DFT results

We ran r2SCAN+rVV10 on C<sub>14</sub>H<sub>12</sub>MnN<sub>6</sub>O<sub>6</sub> [P2<sub>1</sub>/c, No. 14] and found that its nearest neighbours (Mn–O) is 2.16 Å.